First-principles data

otherwise H-covered Si(110), reaction CH3* + H* → CH4(g) (recombinative desorption) at two top atoms that face each other across a trough (Ge-CH3 and Ge-H), 1.25 nm² cell; transition-state theory on HSE06-D3(BJ)//r2SCAN+rVV10 (remark: r2SCAN+rVV10 missed its lab check on barriers; a state with two lone dangling bonds may have a lower, spin-polarized form); log10 kIS→TS (k in s⁻¹, IS = start of the path) at 400 °C: -4.9; log10 kIS→TS (k in s⁻¹, IS = start of the path) at 600 °C: -0.8; log10 kIS→TS (k in s⁻¹, IS = start of the path) at 800 °C: 1.8; log10 kIS→TS (k in s⁻¹, IS = start of the path) at 1000 °C: 3.6
otherwise clean InP(110) surface, reaction SiH3* → SiH2* + H* (decomposition of an adsorbed fragment; the group's H moves to a surface P atom that is three or more bonds from its site, and its Si atom bonds to a surface In atom that is two bonds from its site) at two bonded surface atoms (In-SiH3 and P-H), 1.47 nm² cell; transition-state theory on ωB97M-V//r2SCAN+rVV10 (remark: r2SCAN+rVV10 missed its lab check on barriers); common logarithm of the reaction rate constant over the barrier (s⁻¹) at T = 400 °C: -1.9; common logarithm of the reaction rate constant over the barrier (s⁻¹) at T = 550 °C: 0.7; common logarithm of the reaction rate constant over the barrier (s⁻¹) at T = 700 °C: 2.5
clean InAs(110), reaction AlMe3 → AlMe2* + Me* (dissociative adsorption), 1.57 nm² cell; transition-state theory on HSE06-D3(BJ)//r2SCAN+rVV10 (remark: r2SCAN+rVV10 missed its lab check on barriers); log10[k(100 °C)/s⁻¹], starting from the adsorbed state: 5.8; log10[k(200 °C)/s⁻¹], starting from the adsorbed state: 7.4; log10[k(300 °C)/s⁻¹], starting from the adsorbed state: 8.4; log10[k(400 °C)/s⁻¹], starting from the adsorbed state: 9.1
α-cristobalite SiO2(101) with 4.9 single silanols per nm², reaction O-Si(SiCl3)Cl2* + OH → O-Si(SiCl3)Cl(OH)* + Cl (ligand's substitution by a radical; following O-H* + Si2Cl6 → O-Si(SiCl3)Cl2* + HCl; the grafted Si is bonded to one O of the surface; SiCl3 = trichlorosilyl), 1.63 nm² cell; transition-state theory on r2SCAN+rVV10 (remark: not checked against measurements; a barrierless path may exist); base-10 log of the elementary-step rate constant, in s⁻¹, from the adsorbed initial state at 400 °C: 11.6
otherwise H-covered Si(001)-2×1, reaction GeCl4(g) → GeCl3* + Cl* (dissociative adsorption) at neighbouring atoms of two dimers in one row (bare Si and bare Si), 2.36 nm² cell; transition-state theory on rev-vdW-DF2//r2SCAN+rVV10 (remark: r2SCAN+rVV10 missed its lab check on barriers; a lower path may exist); log10[k(800 °C)/s⁻¹], starting from the adsorbed state: 12.2; log10[k(1000 °C)/s⁻¹], starting from the adsorbed state: 12.2
Ge(100)-2×1 with the dangling bond of every dimer atom saturated by one H, etch step (*Ge)2(*GeH)GeH + H2O(g) + H2O(g) → (*Ge)2GeH(OH) + *GeH2 + H2O(g) (H2O breaking the Ge-Ge dimer bond, with a second H2O as the proton's relay), 1.28 nm² cell; transition-state theory on HSE06-D3(BJ)//r2SCAN+rVV10 with a ωB97M-V cluster correction (remark: r2SCAN+rVV10 missed its lab check on barriers); log base 10 of the per-second reaction rate constant of the adsorbed species at 25 °C: -12.1; log base 10 of the per-second reaction rate constant of the adsorbed species at 250 °C: -2.3; log base 10 of the per-second reaction rate constant of the adsorbed species at 600 °C: 2.9
hydroxylated α-Al2O3(0001), with 15.3 bridging OH per nm², reaction O-H* + Al2Cl6 → O-Al2Cl5* + HCl (first ligand exchange), 1.37 nm² cell; transition-state theory on r2SCAN+rVV10 (remark: this method missed its lab check on barriers; a barrierless path may exist; a higher saddle may lie on the way); base-10 log of the elementary-step rate constant, in s⁻¹, from the adsorbed initial state at 100 °C: -1.2; base-10 log of the elementary-step rate constant, in s⁻¹, from the adsorbed initial state at 200 °C: 1.9; base-10 log of the elementary-step rate constant, in s⁻¹, from the adsorbed initial state at 300 °C: 3.9; base-10 log of the elementary-step rate constant, in s⁻¹, from the adsorbed initial state at 400 °C: 5.3
otherwise clean GaN(10-10) surface, reaction Al(CH3)2* + H* → AlCH3* + CH4(g) (elimination from an adsorbed fragment; the group's CH3 leaves with the other site's H) at two bonded surface atoms (Ga-H and N-Al(CH3)2), 1.32 nm² cell; transition-state theory on ωB97M-V//r2SCAN+rVV10 (remark: not checked against measurements; the surface rearranged as it relaxed); log10 kIS→TS (k in s⁻¹, IS = start of the path) at 700 °C: 0.6; log10 kIS→TS (k in s⁻¹, IS = start of the path) at 900 °C: 2.9; log10 kIS→TS (k in s⁻¹, IS = start of the path) at 1100 °C: 4.5
NH2/NH-terminated β-Si3N4(0001) (6.0 NH2/nm², 6.0 NH/nm²), etch step (*N)2(*NH)Sn(NH2) + HCl(g) → (*N)2(*NH)SnCl + NH3(g) (HCl replacing NH2; Sn in place of the reacting Si atom), 1.50 nm² cell; transition-state theory on HSE06-D3(BJ)//r2SCAN+rVV10 with a CCSD(T) cluster correction (remark: r2SCAN+rVV10 missed its lab check on barriers; a higher saddle may lie on the way; the saddle covers only a later part of the step); log10 rate constant for passage from the start of the path through the transition state (s⁻¹, T = 25 °C): 8.4; log10 rate constant for passage from the start of the path through the transition state (s⁻¹, T = 250 °C): 10.4; log10 rate constant for passage from the start of the path through the transition state (s⁻¹, T = 600 °C): 11.6
Co(0001) surface, no adsorbates or surface termination groups, reaction NH3 → NH2* + H* (dissociative adsorption), 0.84 nm² cell; transition-state theory on RPBE//r2SCAN+rVV10 (remark: r2SCAN+rVV10 missed its lab check on barriers); log10[k(400 °C)/s⁻¹], starting from the adsorbed state: 3.6
(100)-oriented HfF4 surface, ligand transfer F* + Sn(CH3)4 → CH3* + SnF(CH3)3, which hands CH3 to a top Hf atom (originally bonded to 6 F), 1.52 nm² cell; transition-state theory on ωB97M-V//r2SCAN+rVV10 (remark: r2SCAN+rVV10 missed its lab check on barriers; the products lie above the transition state); log10 of the kinetic constant in s⁻¹ for the adsorbed molecule passing over the barrier at 150 °C: 5.1; log10 of the kinetic constant in s⁻¹ for the adsorbed molecule passing over the barrier at 250 °C: 6.3; log10 of the kinetic constant in s⁻¹ for the adsorbed molecule passing over the barrier at 350 °C: 7.2
bare GaAs(110) surface, reaction Te(C2H5)2(g) → TeC2H5* + C2H5* (dissociative adsorption; TeC2H5 goes to the Ga atom and C2H5 to the As atom) at two bonded surface atoms (bare Ga and bare As), 1.35 nm² cell; transition-state theory on ωB97M-V//r2SCAN+rVV10 (remark: r2SCAN+rVV10 missed its lab check on barriers); log10[k(400 °C)/s⁻¹], starting from the adsorbed state: -3.5; log10[k(550 °C)/s⁻¹], starting from the adsorbed state: -0.4; log10[k(700 °C)/s⁻¹], starting from the adsorbed state: 1.8
(0001)-oriented LaF3 surface, ligand transfer F* + BBr3 → Br* + BFBr2, which hands Br to a top La atom (originally bonded to 9 F), 1.33 nm² cell; transition-state theory on rev-vdW-DF2//r2SCAN+rVV10 (remark: r2SCAN+rVV10 missed its lab check on barriers; a lower path may exist); log10 of the kinetic constant in s⁻¹ for the adsorbed molecule passing over the barrier at 150 °C: 5.7; log10 of the kinetic constant in s⁻¹ for the adsorbed molecule passing over the barrier at 250 °C: 7.1; log10 of the kinetic constant in s⁻¹ for the adsorbed molecule passing over the barrier at 350 °C: 8.1
bare monoclinic-phase HfO2(-111), reaction N2H4 → NHNH2* + H* (dissociative adsorption), 1.31 nm² cell; transition-state theory on HSE06-D3(BJ)//r2SCAN+rVV10 (remark: r2SCAN+rVV10 missed its lab check on barriers; a higher saddle may lie on the way); base-10 log of the elementary-step rate constant, in s⁻¹, from the adsorbed initial state at 100 °C: 4.2; base-10 log of the elementary-step rate constant, in s⁻¹, from the adsorbed initial state at 200 °C: 6.0; base-10 log of the elementary-step rate constant, in s⁻¹, from the adsorbed initial state at 300 °C: 7.2; base-10 log of the elementary-step rate constant, in s⁻¹, from the adsorbed initial state at 400 °C: 8.1
Pt(111) surface, no adsorbates or surface termination groups, reaction MoCl5 → MoCl4* + Cl* (dissociative adsorption), 1.07 nm² cell; transition-state theory on rev-vdW-DF2//r2SCAN+rVV10 (remark: r2SCAN+rVV10 missed its lab check on barriers; its electronic state is in doubt); log10[k(100 °C)/s⁻¹], starting from the adsorbed state: 10.7; log10[k(200 °C)/s⁻¹], starting from the adsorbed state: 11.1; log10[k(300 °C)/s⁻¹], starting from the adsorbed state: 11.4; log10[k(400 °C)/s⁻¹], starting from the adsorbed state: 11.7
Nb(110) surface, no adsorbates or surface termination groups, reaction CoCp(CO)2 → Co(C5H5)(CO)* + CO* (dissociative adsorption), 1.23 nm² cell; transition-state theory on r2SCAN+rVV10 (remark: this method missed its lab check on barriers; a higher saddle may lie on the way); log10[k(100 °C)/s⁻¹], starting from the adsorbed state: 4.8; log10[k(200 °C)/s⁻¹], starting from the adsorbed state: 6.6; log10[k(300 °C)/s⁻¹], starting from the adsorbed state: 7.7; log10[k(400 °C)/s⁻¹], starting from the adsorbed state: 8.5